Computed values

## LiGaSTe (space group Aem2)
PET-OMat-S (machine-learned potential) results
E_f: -0.77 eV/atom